{"compound": "a-SiC:H (42 at.% H, Si40C44H60)", "system": "reaction Si-H + HBr → Si-Br + H2 of one molecule with one Si-H bond, one typical site, r(Si–H) = 1.48 Å, CN of attacked Si = 1 H + 3 C, CN of leaving H = 1 Si", "method": "PBE0-D3(BJ) on r2SCAN+rVV10 geometries", "remark": "barely checked against measurements; the glass is a bond-switching model; probably about 0.2 eV too low, to judge by coupled cluster on molecules", "E(TS) − E(free molecule) − E(empty glass) [eV]": 1.56, "E_a (from the molecule's lowest state next to the bond) [eV]": 1.18}
{"compound": "α-cristobalite SiO2(101) with 4.9 single silanols per nm²", "system": "reaction O-H* + Co(iPr-amd)2 → O-Co(iPr-amd)* + HiPr-amd (first ligand exchange; iPr-amd = N,N'-diisopropylacetamidinato), 1.63 nm² cell", "method": "RPBE//r2SCAN+rVV10", "remark": "r2SCAN+rVV10 missed its lab check on barriers; a spin crossing wasn't calculated", "saddle-point energy relative to the separated reactants [eV]": 1.10, "backward barrier from the adsorbed products [eV]": 0.50, "overall energy barrier including desorption (largest rise from any state to a later one) [eV]": 1.10}
{"compound": "ZnSnO3 glass", "system": "reaction Sn-O + H2O → Sn-OH + H-O of one molecule with one Sn-O bond, reacting bond 2.29 Å, picked for a low product, attacked Sn CN(O) = 6, leaving O CN = 2 Zn + 2 Sn, angles to the bond 97°/102°/133°", "method": "PBE0-D3(BJ) on r2SCAN+rVV10 geometries", "remark": "barely checked against measurements; a learned potential made the glass; other bonds change too; probably about 0.2 eV too low, to judge by coupled cluster on molecules; the search is unsure in glasses with a metal; the attacked bond doesn't fully break", "E(TS) − E(free molecule) − E(empty glass) [eV]": 1.37, "E_a (from the molecule's lowest state next to the bond) [eV]": 1.72}
{"compound": "mono-Cl-terminated Si(100)-(2×1) (one Cl bonded to each dimer atom)", "system": "etch step (*Si)2(*SiCl)SiCl + Cl(g) → (*Si)(*SiCl)SiCl2 + *Si• (Cl• breaking the Si-Si back bond; biaxially strained by +2%), A = 1.23 nm² per surface cell", "method": "HSE06-D3(BJ)//r2SCAN+rVV10 with a CCSD(T) cluster correction", "remark": "this method missed its lab check on barriers; a barrierless path may exist; semilocal DFT tends to lower or remove radicals' barriers; the saddle may be that of another motion; without the halogen atom's spin-orbit coupling", "transition-state energy vs. reactants at infinite separation [eV]": 0.02}